First-principles data

adsorbed NF3 on a dried amorphous SiO2 surface having strained, exposed Si atoms and 1.4 free OH groups per nm², molecularly adsorbed at 0.69 per nm²
functional: r2SCAN+rVV10
remark: one small patch, and a learned potential made the glass; the surface is metastable, as it has a lower form; at best metastable, as a reacted form is lower in r2SCAN+rVV10
Q_Bader(adsorbate), net: -0.02 e
adsorbate-induced shift of the vacuum level: 0.00 eV

amorphous InGaZnO4 quenched at 270 K/ps, In atom (neighbours O at 2.02, 2.09, 2.13, 2.24, 2.30 and 2.46 Å; nearest metal Ga at 2.98 Å; 3.12 Å from the defect) at interstitial H (charge 0; as H on metal; nearest metals Zn at 1.8 Å, Ga at 2.0 Å, Zn at 2.7 Å, In at 3.1 Å and Ga at 3.1 Å)
functional: LAK on r2SCAN geometries
remark: a learned potential made the glass; the structure isn't a minimum in HSE06; this form is never the stable one in HSE06
s-channel spin population in the atom's projector augmented-wave sphere: -0.001 electrons
p spin population ρp inside the atom's PAW sphere: -0.001 electrons
d contribution to the atomic spin moment inside the PAW sphere: 0.000 electrons